Crystal, Symmetry, Theory, ρ [g/cm³], avg. NN distance rNN [Å], a-axis length [Å], c-axis lattice parameter [Å], Mean distance between the ruthenium site and the 11 closest atoms [Å]
RuMnGe, "P6₃/mmc, hexagonal", PBEsol, 9.593, 2.479, 4.235, 5.097, 2.634